{"compound": "amorphous InGaZnO₄ cooled from the melt at 270 K/ps", "system": "O atom (bonded to 1 In, 1 Ga and 1 Zn; 3.34 Å from the defect) at an O vacancy (charge 0; the missing O was bonded to 1 In, 1 Ga and 2 Zn; nearest metals Ga at 1.5 Å, In at 1.9 Å, Zn at 2.2 Å, Zn at 2.5 Å and In at 3.5 Å)", "method": "HSE06 on r²SCAN geometries", "remark": "such values missed their lab check; a learned potential made the glass", "oxygen-17 quadrupolar coupling C_Q [MHz]": 5.87}